Relaxed structures from a DFT study of Ge on As's site at the As core of the Lomer edge dislocation in GaAs (F-43m)

They can include metastable forms and reference structures, such as a clean host or a free molecule. Learned potentials proposed many of the starting structures, and made any amorphous part.

The defect in the dipole's cell (As279Ga280Ge, charge -1), relaxed in r2SCAN:
560
Lattice="19.9079 -20.1493 -2.0116 19.9108 20.1493 1.9971 0 0 16.0337" pbc="T T T"
Ga 19.943 -18 -0.006
As 22.042 -16.564 -0.009
As 18.068 -16.51 -0.007
Ga 24.432 -12.283 -0.009
Ga 20.44 -12.249 -0.008
Ga 16.545 -12.143 -0.005
Ga 12.631 -11.985 -0.002
As 26.511 -10.884 -0.01
As 18.532 -10.753 -0.007
As 22.454 -10.811 -0.009
As 10.616 -10.676 -0.004
As 14.637 -10.679 -0.006
Ga 8.632 -6.676 -0.003
Ga 12.598 -6.676 -0.005
Ga 16.499 -6.564 -0.006
Ga 20.371 -6.475 -0.008
Ga 24.383 -6.466 -0.01
Ga 28.471 -6.378 -0.012
Ga 32.581 -6.381 -0.013
As 10.615 -5.362 -0.004
As 6.726 -5.224 -0.003
As 14.504 -5.224 -0.005
As 18.356 -5.037 -0.007
As 22.321 -5.027 -0.009
As 26.361 -4.974 -0.009
As 34.696 -4.987 -0.017
As 30.524 -4.861 -0.012
Ga 9.397 -1.237 -0.004
Ga 11.832 -1.238 -0.004
Ga 5.548 -0.822 -0.001
Ga 15.68 -0.822 -0.006
Ga 1.531 -0.741 0
Ga 19.697 -0.741 -0.007
Ga 23.738 -0.696 -0.007
Ga 37.307 -0.696 -0.01
Ga 27.84 -0.617 -0.006
Ga 33.208 -0.62 -0.005
As 19.555 -19.403 1.997
Ga 18.288 -15.095 1.997
Ga 22.255 -15.14 1.996
As 20.328 -13.671 1.996
As 24.346 -13.736 1.995
As 16.472 -13.52 1.998
Ga 18.532 -9.36 1.997
Ga 22.457 -9.365 1.995
Ga 26.503 -9.392 1.994
Ga 10.615 -9.335 2
Ga 14.627 -9.335 1.998
As 8.606 -8.017 2.001
As 12.624 -8.017 1.999
As 16.578 -7.933 1.998
As 20.472 -7.898 1.996
As 24.466 -7.927 1.995
As 28.513 -7.876 1.994
Ga 10.615 -4.029 2
Ga 6.843 -3.862 2.001
Ga 14.387 -3.863 1.999
Ga 18.163 -3.624 1.997
Ga 22.136 -3.594 1.995
Ga 26.234 -3.511 1.995
Ga 34.825 -3.531 1.985
Ga 30.539 -3.36 1.989
As 8.79 -2.512 2
As 12.44 -2.513 2
As 5.117 -2.214 2.003
As 16.111 -2.214 1.998
As 20.05 -2.148 1.997
As 24.062 -2.117 1.997
As 32.831 -2.052 1.986
As 36.984 -2.118 1.994
As 28.229 -2.015 2.003
Ga 8.181 1.91 2.002
Ga 13.049 1.91 1.999
Ga 4.05 2.1 2.004
Ga 17.18 2.099 1.997
Ga 21.194 2.148 1.996
Ga 25.135 2.208 2
Ga 35.909 2.211 2.008
Ga 32.268 2.645 2.039
Ga 28.8 2.675 2.026
As 10.615 3.106 2
As 6.239 3.468 2.002
As 14.992 3.467 1.999
As 19.097 3.584 1.997
As 23.07 3.638 1.996
As 26.777 3.932 1.993
As 34.271 3.939 1.979
As 30.541 4.268 1.986
Ga 8.6 7.718 2.001
Ga 12.633 7.717 1.999
Ga 16.71 7.864 1.998
Ga 20.704 7.898 1.997
Ga 24.598 8.006 1.996
Ga 28.512 8.165 1.997
As 10.617 9.241 2
As 14.63 9.263 1.999
As 18.689 9.334 1.998
As 22.611 9.395 1.995
As 26.505 9.469 1.995
Ga 24.642 13.586 1.995
Ga 16.764 13.674 1.995
Ga 20.771 13.673 1.997
As 18.821 15.12 1.998
As 22.784 15.111 1.996
Ga 19.943 -18 3.999
As 22.042 -16.564 4
As 18.067 -16.51 4
Ga 24.432 -12.283 3.999
Ga 20.44 -12.249 4
Ga 16.545 -12.144 4.001
Ga 12.631 -11.986 4
As 26.512 -10.884 3.998
As 18.532 -10.753 4.002
As 22.454 -10.811 3.999
As 10.616 -10.676 4.004
As 14.637 -10.68 4.003
Ga 8.632 -6.676 4.005
Ga 12.598 -6.675 4.003
Ga 16.499 -6.564 4.002
Ga 20.371 -6.474 4
Ga 24.384 -6.465 3.999
Ga 28.474 -6.375 3.998
Ga 32.58 -6.377 3.997
As 10.614 -5.362 4.004
As 6.726 -5.223 4.005
As 14.504 -5.224 4.003
As 18.356 -5.037 4.001
As 22.321 -5.026 4
As 26.361 -4.972 3.998
As 34.693 -4.981 3.996
As 30.526 -4.855 3.997
Ga 9.398 -1.238 4.004
Ga 11.832 -1.239 4.005
Ga 5.551 -0.821 4.007
Ga 15.676 -0.822 4.002
Ga 1.537 -0.739 4.008
Ga 19.688 -0.741 4.001
Ga 23.718 -0.695 4
Ga 37.309 -0.682 3.995
Ga 27.819 -0.581 3.998
Ga 33.143 -0.625 3.995
As 7.749 0.529 4.006
As 13.479 0.529 4.003
As 3.677 0.696 4.008
As 17.55 0.696 4.001
As 21.578 0.747 4
As 25.602 0.813 4
As 35.412 0.808 3.993
As 29.312 1.325 3.997
Ge 31.79 1.331 3.998
Ga 10.616 4.633 4.004
Ga 6.402 4.911 4.006
Ga 14.831 4.91 4.003
Ga 18.885 5.008 4.001
Ga 22.853 5.053 4
Ga 26.682 5.301 3.999
Ga 34.371 5.291 3.996
Ga 30.53 5.556 3.996
As 8.581 6.213 4.005
As 12.651 6.212 4.004
As 16.795 6.411 4.003
As 20.814 6.476 4.001
As 24.667 6.63 3.999
As 28.523 6.829 3.998
As 32.535 6.83 3.996
Ga 10.618 10.748 4.004
Ga 14.641 10.755 4.003
Ga 18.687 10.78 4.002
Ga 22.611 10.789 4
Ga 26.515 10.814 3.999
As 16.678 12.216 4.002
As 20.67 12.249 4.001
As 24.563 12.216 3.999
As 12.63 12.271 4.004
Ga 22.977 16.525 4
Ga 19.003 16.556 4.002
As 21.089 18.001 4.002
As 19.546 -19.404 6.003
Ga 18.288 -15.096 6.002
Ga 22.255 -15.14 6.004
As 20.327 -13.671 6.005
As 24.345 -13.736 6.003
As 16.479 -13.512 6.011
Ga 18.532 -9.359 6.005
Ga 22.457 -9.365 6.004
Ga 26.503 -9.392 6.002
Ga 10.615 -9.334 6.007
Ga 14.627 -9.334 6.006
As 8.606 -8.017 6.009
As 12.624 -8.017 6.007
As 16.578 -7.933 6.007
As 20.472 -7.898 6.005
As 24.466 -7.927 6.003
As 28.513 -7.876 6.002
Ga 10.614 -4.029 6.008
Ga 6.842 -3.862 6.009
Ga 14.387 -3.863 6.007
Ga 18.163 -3.624 6.005
Ga 22.136 -3.594 6.004
Ga 26.234 -3.511 6.002
Ga 34.825 -3.531 6.008
Ga 30.54 -3.36 6.006
As 8.79 -2.512 6.008
As 12.439 -2.513 6.009
As 5.117 -2.214 6.01
As 16.111 -2.214 6.005
As 20.05 -2.147 6.004
As 24.062 -2.117 6.002
As 32.83 -2.051 6.005
As 36.984 -2.118 5.995
As 28.229 -2.015 5.994
Ga 8.181 1.91 6.01
Ga 13.049 1.911 6.007
Ga 4.05 2.1 6.012
Ga 17.179 2.099 6.005
Ga 21.193 2.148 6.005
Ga 25.134 2.209 6
Ga 35.908 2.209 5.979
Ga 32.268 2.647 5.957
Ga 28.802 2.672 5.968
As 10.615 3.107 6.009
As 6.239 3.468 6.01
As 14.991 3.467 6.007
As 19.097 3.585 6.006
As 23.069 3.638 6.005
As 26.779 3.931 6.003
As 34.272 3.94 6.014
As 30.54 4.268 6.006
Ga 8.6 7.719 6.009
Ga 12.633 7.718 6.008
Ga 16.71 7.865 6.007
Ga 20.703 7.899 6.005
Ga 24.598 8.006 6.003
Ga 28.512 8.164 5.999
As 10.617 9.242 6.009
As 14.63 9.264 6.008
As 18.689 9.335 6.007
As 22.611 9.395 6.004
As 26.505 9.469 6.002
Ga 24.642 13.586 6.003
Ga 16.761 13.678 6.007
Ga 20.77 13.674 6.005
As 18.82 15.121 6.006
As 22.784 15.111 6.005
Ga 19.94 -18.004 8.008
As 22.038 -16.565 8.008
As 18.065 -16.512 8.007
Ga 24.431 -12.283 8.008
Ga 20.439 -12.249 8.009
Ga 16.547 -12.138 8.012
Ga 12.631 -11.979 8.01
As 26.511 -10.884 8.007
As 22.454 -10.811 8.008
As 10.615 -10.672 8.013
As 14.638 -10.676 8.012
As 18.534 -10.75 8.012
Ga 8.632 -6.675 8.013
Ga 12.598 -6.675 8.011
Ga 16.499 -6.563 8.011
Ga 20.371 -6.474 8.009
Ga 24.383 -6.466 8.007
Ga 28.472 -6.378 8.007
Ga 32.581 -6.381 8.007
As 10.614 -5.361 8.012
As 6.726 -5.223 8.013
As 14.504 -5.224 8.012
As 18.357 -5.037 8.009
As 22.321 -5.026 8.008
As 26.361 -4.973 8.005
As 34.696 -4.987 8.01
As 30.524 -4.861 8.007
Ga 9.397 -1.237 8.012
Ga 11.832 -1.238 8.013
Ga 5.547 -0.822 8.015
Ga 15.68 -0.822 8.01
Ga 1.531 -0.741 8.015
Ga 19.697 -0.741 8.009
Ga 23.738 -0.696 8.006
Ga 37.307 -0.696 7.999
Ga 27.839 -0.617 8.003
Ga 33.207 -0.621 7.997
As 7.747 0.529 8.014
As 13.482 0.529 8.011
As 3.672 0.695 8.015
As 17.556 0.695 8.009
As 21.59 0.745 8.008
As 25.631 0.818 8.005
As 35.416 0.819 7.993
As 29.289 1.352 7.997
As 31.774 1.361 8.009
Ga 10.616 4.633 8.013
Ga 6.401 4.911 8.015
Ga 14.831 4.91 8.011
Ga 18.885 5.008 8.01
Ga 22.853 5.053 8.008
Ga 26.683 5.304 8.003
Ga 34.378 5.309 8.004
Ga 30.525 5.573 7.995
As 8.581 6.213 8.014
As 12.651 6.212 8.012
As 16.795 6.411 8.011
As 20.815 6.476 8.01
As 24.667 6.63 8.007
As 28.517 6.839 8.008
As 32.535 6.837 8.006
Ga 10.618 10.748 8.013
Ga 14.641 10.755 8.012
Ga 18.687 10.78 8.011
Ga 22.611 10.789 8.008
Ga 26.515 10.815 8.006
As 16.678 12.216 8.012
As 20.67 12.249 8.01
As 24.563 12.217 8.007
As 12.63 12.271 8.012
Ga 22.976 16.525 8.009
Ga 19.003 16.556 8.01
As 21.089 18.001 8.008
As 19.546 -19.404 10.014
Ga 18.286 -15.098 10.013
Ga 22.253 -15.142 10.013
As 20.325 -13.672 10.013
As 24.344 -13.737 10.011
As 16.475 -13.516 10.015
Ga 18.534 -9.356 10.015
Ga 22.457 -9.365 10.012
Ga 26.502 -9.394 10.011
Ga 10.615 -9.331 10.017
Ga 14.627 -9.332 10.015
As 8.605 -8.015 10.018
As 12.624 -8.015 10.016
As 16.579 -7.931 10.015
As 20.474 -7.896 10.013
As 24.466 -7.928 10.011
As 28.512 -7.878 10.011
Ga 10.615 -4.029 10.017
Ga 6.843 -3.862 10.018
Ga 14.388 -3.863 10.016
Ga 18.164 -3.624 10.014
Ga 22.138 -3.593 10.012
Ga 26.231 -3.518 10.01
Ga 34.823 -3.522 10.008
Ga 30.531 -3.364 10.01
As 8.79 -2.511 10.017
As 12.439 -2.513 10.017
As 5.117 -2.214 10.019
As 16.112 -2.214 10.014
As 20.052 -2.147 10.013
As 24.065 -2.116 10.011
As 36.984 -2.118 10.006
As 28.232 -2.023 10.01
As 32.823 -2.026 10.008
Ga 8.179 1.91 10.018
Ga 13.05 1.91 10.015
Ga 4.047 2.098 10.02
Ga 17.182 2.098 10.013
Ga 21.197 2.146 10.012
Ga 25.138 2.204 10.009
Ga 35.911 2.202 9.999
Ga 28.797 2.681 10.003
Ga 32.257 2.677 10.011
As 10.615 3.106 10.017
As 6.237 3.467 10.018
As 14.993 3.466 10.015
As 19.1 3.583 10.014
As 23.073 3.636 10.012
As 26.774 3.934 10.01
As 34.278 3.936 10.009
As 30.528 4.281 10.008
Ga 8.6 7.718 10.018
Ga 12.634 7.717 10.017
Ga 16.711 7.864 10.015
Ga 20.704 7.898 10.014
Ga 24.598 8.007 10.011
Ga 28.511 8.171 10.01
As 10.617 9.241 10.017
As 14.631 9.263 10.016
As 18.689 9.334 10.015
As 22.611 9.396 10.012
As 26.503 9.473 10.012
Ga 24.642 13.586 10.011
Ga 16.764 13.674 10.019
Ga 20.77 13.674 10.014
As 18.82 15.121 10.014
As 22.784 15.112 10.013
Ga 19.94 -18.004 12.02
As 22.038 -16.565 12.017
As 18.065 -16.512 12.019
Ga 24.431 -12.284 12.016
Ga 20.439 -12.249 12.017
Ga 16.548 -12.138 12.018
Ga 12.631 -11.979 12.021
As 26.511 -10.885 12.015
As 22.454 -10.811 12.016
As 10.615 -10.672 12.021
As 14.638 -10.677 12.019
As 18.534 -10.75 12.017
Ga 8.632 -6.675 12.023
Ga 12.598 -6.675 12.021
Ga 16.499 -6.563 12.02
Ga 20.372 -6.473 12.017
Ga 24.383 -6.466 12.015
Ga 28.472 -6.379 12.014
Ga 32.582 -6.381 12.013
As 10.614 -5.361 12.021
As 6.726 -5.223 12.022
As 14.504 -5.224 12.02
As 18.357 -5.036 12.018
As 22.322 -5.025 12.017
As 26.361 -4.974 12.015
As 34.692 -4.979 12.013
As 30.526 -4.859 12.014
Ga 9.397 -1.237 12.021
Ga 11.832 -1.238 12.021
Ga 5.547 -0.822 12.024
Ga 15.68 -0.822 12.019
Ga 1.531 -0.742 12.025
Ga 19.697 -0.742 12.018
Ga 23.738 -0.697 12.016
Ga 37.311 -0.699 12.012
Ga 27.833 -0.621 12.015
Ga 33.222 -0.624 12.013
As 7.746 0.528 12.023
As 13.482 0.529 12.02
As 3.671 0.695 12.024
As 17.557 0.695 12.018
As 21.591 0.745 12.017
As 25.631 0.818 12.017
As 35.42 0.819 12.011
As 29.284 1.35 12.015
As 31.769 1.347 12.015
Ga 10.616 4.633 12.021
Ga 6.4 4.91 12.023
Ga 14.832 4.909 12.02
Ga 18.887 5.007 12.018
Ga 22.856 5.051 12.017
Ga 26.684 5.305 12.015
Ga 34.372 5.304 12.013
Ga 30.527 5.575 12.014
As 8.58 6.212 12.022
As 12.651 6.211 12.021
As 16.796 6.41 12.019
As 20.817 6.474 12.018
As 24.668 6.631 12.016
As 28.518 6.839 12.015
As 32.536 6.839 12.013
Ga 10.617 10.746 12.022
Ga 14.642 10.753 12.021
Ga 18.688 10.779 12.02
Ga 22.611 10.789 12.017
Ga 26.513 10.817 12.016
As 16.679 12.214 12.022
As 20.67 12.249 12.018
As 24.562 12.218 12.016
As 12.63 12.269 12.021
Ga 22.976 16.525 12.017
Ga 19.004 16.554 12.018
As 21.087 18.001 12.017
As 19.546 -19.404 14.024
Ga 18.288 -15.096 14.024
Ga 22.255 -15.141 14.021
As 20.327 -13.671 14.021
As 24.345 -13.737 14.02
As 16.48 -13.512 14.02
Ga 18.532 -9.36 14.023
Ga 22.457 -9.365 14.02
Ga 26.502 -9.394 14.019
Ga 10.615 -9.334 14.027
Ga 14.627 -9.334 14.025
As 8.606 -8.017 14.026
As 12.624 -8.017 14.024
As 16.579 -7.933 14.023
As 20.472 -7.898 14.021
As 24.466 -7.928 14.02
As 28.512 -7.878 14.018
Ga 10.615 -4.029 14.026
Ga 6.843 -3.862 14.026
Ga 14.387 -3.863 14.025
Ga 18.164 -3.624 14.022
Ga 22.138 -3.593 14.021
Ga 26.232 -3.517 14.02
Ga 34.823 -3.522 14.018
Ga 30.531 -3.364 14.018
As 8.79 -2.512 14.025
As 12.439 -2.513 14.026
As 5.117 -2.214 14.028
As 16.112 -2.214 14.023
As 20.052 -2.147 14.022
As 24.066 -2.116 14.021
As 36.984 -2.118 14.017
As 28.233 -2.023 14.021
As 32.823 -2.026 14.018
Ga 8.179 1.91 14.027
Ga 13.05 1.91 14.024
Ga 4.047 2.098 14.029
Ga 17.183 2.098 14.022
Ga 21.197 2.146 14.022
Ga 25.138 2.204 14.024
Ga 35.912 2.202 14.022
Ga 28.798 2.681 14.026
Ga 32.258 2.677 14.018
As 10.615 3.106 14.025
As 6.237 3.467 14.027
As 14.993 3.466 14.024
As 19.1 3.583 14.023
As 23.074 3.636 14.022
As 26.774 3.934 14.02
As 34.278 3.936 14.018
As 30.528 4.282 14.019
Ga 8.6 7.718 14.026
Ga 12.633 7.717 14.025
Ga 16.711 7.864 14.023
Ga 20.705 7.897 14.022
Ga 24.598 8.007 14.021
Ga 28.511 8.171 14.02
As 10.617 9.24 14.025
As 14.631 9.262 14.024
As 18.691 9.332 14.023
As 22.611 9.395 14.02
As 26.503 9.472 14.019
Ga 24.642 13.586 14.02
Ga 16.762 13.678 14.024
Ga 20.77 13.674 14.022
As 18.82 15.121 14.023
As 22.783 15.112 14.022
As 7.747 0.529 16.031
As 13.482 0.529 16.028
As 3.672 0.695 16.034
As 17.556 0.695 16.027
As 21.59 0.745 16.026
As 25.631 0.818 16.029
As 35.417 0.82 16.028
As 29.289 1.354 16.032
As 31.775 1.361 16.02
Ga 10.616 4.633 16.03
Ga 6.401 4.911 16.031
Ga 14.831 4.909 16.028
Ga 18.886 5.008 16.026
Ga 22.854 5.053 16.027
Ga 26.683 5.304 16.027
Ga 34.378 5.309 16.023
Ga 30.525 5.573 16.032
As 8.581 6.213 16.03
As 12.651 6.212 16.029
As 16.795 6.41 16.028
As 20.815 6.475 16.026
As 24.667 6.63 16.024
As 28.517 6.839 16.022
As 32.535 6.837 16.02
Ga 10.617 10.746 16.029
Ga 14.642 10.753 16.028
Ga 18.688 10.779 16.026
Ga 22.611 10.789 16.025
Ga 26.515 10.815 16.025
As 16.679 12.214 16.026
As 20.67 12.248 16.026
As 24.563 12.217 16.024
As 12.63 12.269 16.029
Ga 22.976 16.525 16.026
Ga 19.004 16.554 16.028
As 21.087 18.001 16.026
